First-principles data

a free-standing (112) film of 8 cation layers cut from tetragonal (P42/nmc) Hf0.5Zr0.5O2, indexed on a 3.6 × 3.6 × 5.2 Å cell, Hf and Zr in alternate planes, with 1 × (3 O replaced by 2 N) on each face per 37 Å² cell by HSE06 on r2SCAN+rVV10 geometries (remark: not checked against measurements; it may have no barrier to the lower form; rough, as the bare film leaves this phase; only metastable) → energy change from the bare film (per 3 O replaced by 2 N, taking up NH3 and giving off H2O, negative if favorable) 4.385 eV
the gas-phase dissociative ionization e⁻ + Mo(O)EtCl → Mo(O)Et⁺ (rearranged) + Cl + 2 e⁻ by PBE0-D3(BJ)//ωB97X-D3(BJ) (remark: not checked against measurements; a ground state's spin is unsure) → thermochemical threshold energy at 0 K 11.83 eV
amorphous InGaZnO4 of low density (5.24 g/cm³), O atom (bonded to 1 In, 1 Ga and 2 Zn; 2.87 Å from the defect) at an O vacancy (charge +2; the missing O was bonded to 2 In and 2 Zn; nearest metals In at 2.4 Å, Zn at 2.4 Å, Zn at 2.5 Å, In at 2.7 Å and Ga at 3.4 Å) by LAK on r2SCAN geometries (remark: such values missed their lab check; a learned potential made the glass) → quadrupole coupling C_Q of ¹⁷O 2.84 MHz
SiCl3N(CH3)2 adsorbed on Sc/Si-terminated ScSi(010) (axes c < a < b) by RPBE//rev-vdW-DF2 (remark: the same calculation in rev-vdW-DF2 missed its lab check; some starts fell apart, so it may be short-lived) → adsorption energy (negative if bound) 0.24 eV, formation energy (against CH4(g), NH3(g), SiH4(g), HCl(g) and H2(g)) 0.05 eV
Ru(0001), with a quarter layer of O in hcp hollows (2×2), F atom (bonded to C; one of 3 alike) of intact adsorbed CF3COOH, coverage 0.99 per nm² by r2SCAN ΔSCF on r2SCAN+rVV10 geometries (remark: its lab check passed, but had no case like this; a charge-transfer final state, so the main line may lie higher) → core-level F 1s binding energy (from the Fermi level, calibrated to one measured line) 688.06 eV
protonolysis reaction ScCl3 + (CH3)2NNH2 → Sc(CH3N(CH3)NH)Cl2 + HCl in the gas phase by r2SCAN-D4//ωB97X-D3(BJ) (remark: the same calculation in ωB97M-V missed its lab check on transition metals' reaction enthalpies) → reaction enthalpy at 298 K 14.5 kJ/mol
S at the Σ3 (111)[1-10] symmetric tilt grain boundary of bcc Mo, most stable interstitial site, one solute atom per 0.69 nm² by DFT (r2SCAN) (remark: this method missed its lab check) → segregation energy from a substitutional site in bulk Mo (negative if bound) -2.29 eV
wurtzite GaN containing 50 at.% indium relative to total cations, stress-free, one quasi-random Ga24In24N48 cell by r2SCAN+rVV10 → mean Born effective charge of Ga (perpendicular to c) 2.72 e, mean Born effective charge of Ga (along c) 2.85 e, mean Born effective charge of In (perpendicular to c) 2.81 e, mean Born effective charge of In (along c) 2.98 e, mean Born effective charge of N (perpendicular to c) -2.77 e, mean Born effective charge of N (along c) -2.91 e
hydroxylated monoclinic ZrO2(-111), with 4.5 bridging OH per nm², reaction C6H11O* + H* → C6H12O at a full inhibitor layer of 3-hexyne (bound by hexyne + H* → C6H11*; 3.0 per nm²), 1.33 nm² cell by HSE06-D3(BJ)//r2SCAN+rVV10 (remark: r2SCAN+rVV10 missed its lab check on layers' densities and losses) → activation barrier 1.29 eV, reaction energy (to the adsorbed products) 1.09 eV, reaction energy (to the separated products) 2.32 eV, desorption energy of the gaseous product 1.23 eV
In2O3 in the amorphous state, O atom (bonded to 4 In at 2.03 to 2.31 Å), defect-free, quenched sample 2 by r2SCAN with semicore states (remark: such values missed their lab check; a learned potential made the glass) → quadrupole coupling C_Q of ¹⁷O 1.98 MHz
the gas-phase dissociative electron attachment e⁻ + WCl5(OiPr) → WCl5⁻ + OiPr by B2GP-PLYP-D3(BJ)//ωB97X-D3(BJ) (remark: not checked against measurements) → thermochemical threshold energy at 0 K 0.02 eV
bare W(110), full inhibitor layer of pyridine (bound by pyridine → C5H4N* + ½ H2), 1.48 nm² cell, 4.7 molecules per nm² by r2SCAN+rVV10 → work function 2.75 eV
Cl substituting for Ti at the metastable form of the coincidence interface of C54 TiSi2(001) with N-terminated TiN(111), one solute atom per 1.38 nm², matched at 7:19 surface cells, rotated by 4.2°, TiN strained by -3.1% and -3.6%, with a the shortest axis and c the longest by RPBE (remark: not checked against measurements; an idealized interface, with no sites tried inside the TiN; the clean interface may be only metastable; the solute relaxes over 1 Å off that site) → segregation energy from a substitutional site in bulk TiSi2 (negative if bound) (most stable site) -2.56 eV
Cl adsorbed on Si(100)-(2×1):Br, one Br per dimer atom, coverage 0.85 per nm² by r2SCAN+rVV10 → deformation energy of the surface 1.21 eV, interaction energy of the deformed adsorbate and surface -2.61 eV, nonlocal dispersion term of the adsorption energy -0.21 eV, zero-point energy change on adsorption 0.04 eV, highest harmonic wavenumber of the adsorbate 418 cm-1
C2H5* → C2H4* + H* on the Al-terminated Al3Ti(110) surface by rev-vdW-DF2 (remark: not checked against measurements) → reaction energy (each species adsorbed separately) 0.53 eV
gas-phase dissociative ionization e⁻ + InH(NEtMe) → InH + NEtMe⁺ (rearranged) + 2 e⁻ by CCSD(T)//ωB97X-D3(BJ) (remark: not checked against measurements) → thermochemical threshold energy at 0 K 6.33 eV